First-principles data

2H-CdS (P6₃mc) with Br substituting for 2.78% of the S, 5.5×10²⁰ cm⁻³, periodic array of neutral dopants, at the undoped r2SCAN+rVV10 lattice, no spin-orbit coupling
functional: LAK on r2SCAN geometries
remark: the same calculation in HSE06 missed its lab check
computed electron-induced band gap change in the pristine host (jellium model, equal carrier density): 0.000 eV
blue shift of the absorption edge of the undoped host at the same electron concentration in jellium: 1.026 eV
m*_opt (undoped host + jellium, same electron concentration): 0.382 m_0
unscreened plasma frequency of the undoped host with the same number of electrons in a jellium background: 1.41 eV

ZnO (hexagonal, P63mc) with 6.25% Mo occupancy on the Zn site (2.6×10²¹ cm⁻³), periodic array of neutral dopants, at the undoped r2SCAN lattice, site symmetry m, no spin-orbit coupling
functional: r2SCAN
remark: the same calculation in HSE06 missed its lab check; another form is close in energy, and other methods may prefer it
computed electron-induced band gap change in the pristine host (jellium model, equal carrier density): -0.057 eV
blue shift of the absorption edge of the undoped host at the same electron concentration in jellium: 1.958 eV
m*_opt (undoped host + jellium, same electron concentration): 0.583 m_0
unscreened plasma frequency of the undoped host with the same number of electrons in a jellium background: 2.50 eV

MgZnO2 (Pmc21) with Zr replacing 6.25% of the Mg atoms, i.e. 1.3×10²¹ Zr atoms per cm³, ordered alloy, periodic array of neutral dopants, at the undoped r2SCAN lattice, no spin-orbit coupling
functional: LAK on r2SCAN geometries
remark: the same calculation in HSE06 missed its lab check
computed electron-induced band gap change in the pristine host (jellium model, equal carrier density): -0.028 eV
blue shift of the absorption edge of the undoped host at the same electron concentration in jellium: 1.556 eV
m*_opt (undoped host + jellium, same electron concentration): 0.595 m_0
unscreened plasma frequency of the undoped host with the same number of electrons in a jellium background: 2.48 eV

cubic SrTiO3 (Pm-3m) doped with Sb on 3.7% of the Ti sites (6.2×10²⁰ cm⁻³), periodic array of neutral dopants, at the undoped r2SCAN lattice, no spin-orbit coupling
functional: LAK on r2SCAN geometries
remark: the same calculation in HSE06 missed its lab check; forms that distort the whole host were lower
computed electron-induced band gap change in the pristine host (jellium model, equal carrier density): 0.053 eV
m*_opt (undoped host + jellium, same electron concentration): 0.750 m_0
unscreened plasma frequency of the undoped host with the same number of electrons in a jellium background: 1.07 eV

ZnSe (F-43m) with Cu on 6.25% of the Zn sites (1.4×10²¹ cm⁻³), periodic array of neutral dopants, at the undoped r2SCAN lattice, no spin-orbit coupling
functional: r2SCAN
remark: the same calculation in HSE06 missed its lab check
computed bandgap shift of the undoped host with the same number of holes and a uniform compensating background: 0.037 eV
increase in the optical gap ΔE_g,opt (undoped host, equal hole density in jellium): 0.463 eV
optical effective mass of the undoped host with the same number of holes in a jellium background: 0.724 m_0
unscreened plasma frequency ħω_p (undoped host, same hole density, compensating jellium): 1.62 eV

AlAs (F-43m) with Te on 1.56% of the As sites (3.4×10²⁰ cm⁻³), periodic array of neutral dopants, at the undoped r2SCAN lattice, no spin-orbit coupling
functional: LAK on r2SCAN geometries
remark: the same calculation in HSE06 missed its lab check
computed electron-induced band gap change in the pristine host (jellium model, equal carrier density): 0.000 eV
m*_opt (undoped host + jellium, same electron concentration): 0.404 m_0
unscreened plasma frequency of the undoped host with the same number of electrons in a jellium background: 1.08 eV

GaN (P63mc) with Zr on 2.78% of the Ga sites (1.2×10²¹ cm⁻³), periodic array of neutral dopants, at the undoped r2SCAN lattice, no spin-orbit coupling
functional: LAK on r2SCAN geometries
remark: the same calculation in HSE06 missed its lab check
computed electron-induced band gap change in the pristine host (jellium model, equal carrier density): -0.022 eV
blue shift of the absorption edge of the undoped host at the same electron concentration in jellium: 1.471 eV
m*_opt (undoped host + jellium, same electron concentration): 0.459 m_0
unscreened plasma frequency of the undoped host with the same number of electrons in a jellium background: 1.91 eV

Br-substituted InGaZnO4 (R3m, 6.25% of the O sublattice, 3.1×10²¹ cm⁻³), crystal with Ga and Zn in separate layers, periodic array of neutral dopants, site beside 1 Ga and 3 Zn, at the undoped r2SCAN lattice, site symmetry 3m, no spin-orbit coupling
functional: r2SCAN
remark: the same calculation in HSE06 missed its lab check; the structure may be peculiar to so small a cell
computed electron-induced band gap change in the pristine host (jellium model, equal carrier density): -0.003 eV
blue shift of the absorption edge of the undoped host at the same electron concentration in jellium: 1.999 eV
m*_opt (undoped host + jellium, same electron concentration): 0.656 m_0
unscreened plasma frequency of the undoped host with the same number of electrons in a jellium background: 2.54 eV

F-43m SiGe host with vanadium incorporated at 3.12% of the germanium lattice positions (7.3×10²⁰ cm⁻³), ordered alloy, periodic array of neutral dopants, at the undoped r2SCAN lattice, no spin-orbit coupling
functional: TASK on r2SCAN geometries
remark: the same calculation in HSE06 missed its lab check
computed bandgap shift of the undoped host with the same number of holes and a uniform compensating background: 0.018 eV
optical effective mass of the undoped host with the same number of holes in a jellium background: 0.294 m_0
unscreened plasma frequency ħω_p (undoped host, same hole density, compensating jellium): 1.85 eV

MgZnO2 (Pmc21) with Al on 3.12% of the Zn sites (6.6×10²⁰ cm⁻³), ordered alloy, periodic array of neutral dopants, at the undoped r2SCAN lattice, no spin-orbit coupling
functional: r2SCAN
remark: the same calculation in HSE06 missed its lab check
computed electron-induced band gap change in the pristine host (jellium model, equal carrier density): -0.014 eV
blue shift of the absorption edge of the undoped host at the same electron concentration in jellium: 0.747 eV
m*_opt (undoped host + jellium, same electron concentration): 0.438 m_0
unscreened plasma frequency of the undoped host with the same number of electrons in a jellium background: 1.44 eV

2H-MoSe2 (P63/mmc) with Re on 4.17% of the Mo sites (6.7×10²⁰ cm⁻³), bulk layered crystal, periodic array of neutral dopants, at the undoped r2SCAN+rVV10 lattice, no spin-orbit coupling
functional: LAK on r2SCAN+rVV10 geometries
remark: the same calculation in HSE06 missed its lab check
computed electron-induced band gap change in the pristine host (jellium model, equal carrier density): 0.000 eV

F-43m InSb host with silicon incorporated at 6.25% of the antimony lattice positions (9.0×10²⁰ cm⁻³), periodic array of neutral dopants, at the undoped r2SCAN+rVV10 lattice, no spin-orbit coupling
functional: HSE06 on r2SCAN geometries
remark: this method missed its lab check
computed bandgap shift of the undoped host with the same number of holes and a uniform compensating background: -0.018 eV
increase in the optical gap ΔE_g,opt (undoped host, equal hole density in jellium): 0.593 eV
optical effective mass of the undoped host with the same number of holes in a jellium background: 0.394 m_0
unscreened plasma frequency ħω_p (undoped host, same hole density, compensating jellium): 1.78 eV

fluorine-doped Ga2O3 in the α (R-3c) phase (F on 2.08% of O sites, 1.3×10²¹ F atoms per cm³), periodic array of neutral dopants, at the undoped r2SCAN lattice, no spin-orbit coupling
functional: HSE06 on r2SCAN geometries
remark: this method missed its lab check
computed electron-induced band gap change in the pristine host (jellium model, equal carrier density): -0.138 eV
m*_opt (undoped host + jellium, same electron concentration): 0.411 m_0
unscreened plasma frequency of the undoped host with the same number of electrons in a jellium background: 2.08 eV

beryllium-doped GaAlAs2 (P-4m2) containing 3.4×10²⁰ cm⁻³ of substitutional Be_Al (3.12% of that sublattice), ordered alloy, periodic array of neutral dopants, at the undoped r2SCAN lattice, no spin-orbit coupling
functional: LAK on r2SCAN geometries
remark: the same calculation in HSE06 missed its lab check
computed bandgap shift of the undoped host with the same number of holes and a uniform compensating background: 0.004 eV
increase in the optical gap ΔE_g,opt (undoped host, equal hole density in jellium): 0.156 eV
optical effective mass of the undoped host with the same number of holes in a jellium background: 0.484 m_0
unscreened plasma frequency ħω_p (undoped host, same hole density, compensating jellium): 0.988 eV

cadmium-doped GaAlAs2 (P-4m2) with [Cd_Ga] = 1.4×10²¹ cm⁻³ (12.5% of that sublattice), ordered alloy, periodic array of neutral dopants, at the undoped r2SCAN lattice, no spin-orbit coupling
functional: LAK on r2SCAN geometries
remark: the same calculation in HSE06 missed its lab check
computed bandgap shift of the undoped host with the same number of holes and a uniform compensating background: 0.018 eV
increase in the optical gap ΔE_g,opt (undoped host, equal hole density in jellium): 0.340 eV
optical effective mass of the undoped host with the same number of holes in a jellium background: 0.529 m_0
unscreened plasma frequency ħω_p (undoped host, same hole density, compensating jellium): 1.89 eV

magnesium-doped InAlP2 (P-4m2) containing 6.8×10²⁰ cm⁻³ of substitutional Mg_In (6.25% of that sublattice), ordered alloy, periodic array of neutral dopants, at the undoped r2SCAN lattice, no spin-orbit coupling
functional: LAK on r2SCAN geometries
remark: the same calculation in HSE06 missed its lab check
computed bandgap shift of the undoped host with the same number of holes and a uniform compensating background: 0.024 eV
optical effective mass of the undoped host with the same number of holes in a jellium background: 0.705 m_0
unscreened plasma frequency ħω_p (undoped host, same hole density, compensating jellium): 1.15 eV